{"formula": "Ca4TeSF4", "sg": "Cmmm", "xc": "WC", "remark": "doubtful: it includes the strain energy of another functional's geometry", "mixing enthalpy with respect to I4/mmm Ca2TeF2 and I4/mmm Ca2SF2 [meV atom⁻¹]": 22.25}